Calculated properties

compound  case  functional  bond distance of the new Ge-Sn bond in the product state [Å]  bond distance of the new Ge-H bond in the product state [Å]
H-covered Ge(001)-2×1  reaction GeCl2(g) + H* → GeHCl2* (insertion in a surface bond) at a surface Sn atom next to Ge, 2.56 nm² cell  r2SCAN+rVV10  2.62  1.53